DFT results

We ran r2SCAN with half a core hole on an O atom (neighbours Ga at 1.94 Å (which has 5 O), In at 2.08 Å (5 O), In at 2.20 Å (6 O), In at 2.24 Å (6 O)) in amorphous InGaZnO$_{4}$ cooled from the melt at 3 K/ps (non-defective cell, melt-quench realization 4, spectrum broadened by 1 eV, photon energies calibrated using the experimental ZnO peak) (remark: not checked against measurements; a learned potential made the glass) and found that its O K-edge absorption intensity at the top of peak 1 of 2 (as a cross section) is 1.17 Mb and its O K-edge absorption cross section at the 2nd of 2 peaks is 1.05 Mb.

We ran r2SCAN+rVV10 on one Pt atom on free-standing graphene with a 21.8° tilt boundary of pentagons and heptagons (at the transition state for passing through) (remark: the spin state depends on the k-mesh) and found that its μ_Pt (Hirshfeld) is 0.25 μB and its total magnetisation is 1.38 μB.

When hexagonal InNbS$_{2}$ in P$\bar{6}$m2, no. 187 (relaxed using the r2SCAN functional) is calculated with PBEsol + Boltzmann transport with a constant relaxation time (remark: the same calculation in r2SCAN missed its lab check on Hall coefficients for a constant mean free path), the weak-field ordinary Hall coefficient at 295 K with the magnetic field along the a axis is 2.84 ×10⁻¹⁰ m³/C, the ordinary weak-field Hall coefficient at 295 K with the field along the c axis (negative for electron-like carriers) is 1.97 ×10⁻¹⁰ m³/C and the ordinary ⟨R$_{H}$⟩ (295 K, B → 0, orientation average) is 2.55 ×10⁻¹⁰ m³/C.

We ran ωB97X-D3(BJ) on the gas-phase oxygen transfer Ru(C2H5)Cp(CO) + N2O → RuO(C2H5)Cp(CO) + N2 and found that its Ru Hirshfeld charge (first reactant) is 0.29 e, its r(N-O) for the reacting bond of reactant 2 is 1.18 Å, its Mayer bond order of the second reactant's reacting nitrogen–oxygen bond is 1.74 and its Hirshfeld charge of the reacting N atom in the second reactant is 0.22 e.

When the H$_{\mathrm{i}}$-H$_{\mathrm{i}}$ associate in monoclinic ZrO$_{2}$ in P2$_{1}$/c, no. 14 (charge -1, spin 1/2, about C1 symmetry, nucleus: Zr with 7 O at 2.06 to 2.28 Å, 3.32 Å from the atom with the most spin) is calculated with PBEsol on HSE06 geometries (remark: not checked against measurements; this charge is never the stable one), the C$_{Q}$(⁹¹Zr) is -20.9 MHz.

We ran ωB97M-V/SMD//B3LYP-D4 on the H$_{3}$PO$_{4}$-assisted Si-O hydrolysis step in aqueous etching of SiO$_{2}$ (modeled by the Si(OSiH$_{3}$)(OH)$_{2}$-OSiH$_{3}$ cluster) (3 additional explicit water molecules, 1 M etchant, associative mechanism) (remark: this method missed its lab check) and found that its overall free-energy barrier ΔG‡ (25 °C, largest climb from the reactants or any earlier minimum) is 87.7 kJ/mol, its log10 k (Eyring, per bond, k in s⁻¹, 25 °C, 1 M etchant) is -2.6 and its dilute-limit log k at 25 °C (k = second-order Eyring rate constant per bond in M⁻¹ s⁻¹) is -2.6.

We ran ωB97M-V//r2SCAN+rVV10 on HNMe2 adsorbed on bare GaAs(110) (molecular adsorption, coverage 0.74 nm⁻²) (remark: the same calculation in r2SCAN+rVV10 missed its lab check) and found that its ΔE$_{ads}$ (negative means binding) is -1.57 eV.

We ran optB88-vdW//rev-vdW-DF2 on C$_{6}$H$_{6}$ surface species on a Mo$_{3}$Si(110) slab with silicon termination (remark: the same calculation in rev-vdW-DF2 missed its lab check on binding energies) and found that its adsorption Gibbs free energy ΔG$_{ads}$(T, p) at T = 200 °C and p = 10 Pa, harmonic approximation is 0.49 eV, its adsorption Gibbs free energy ΔG$_{ads}$(T, p) at T = 300 °C and p = 10 Pa, harmonic approximation is 0.71 eV and its adsorption Gibbs free energy ΔG$_{ads}$(T, p) at T = 400 °C and p = 10 Pa, harmonic approximation is 0.92 eV.